Calculated properties

DFT (PBE) run on GeS, free-standing 2D crystal, on the lattice of GeSe finished: electron affinity = 3.53 eV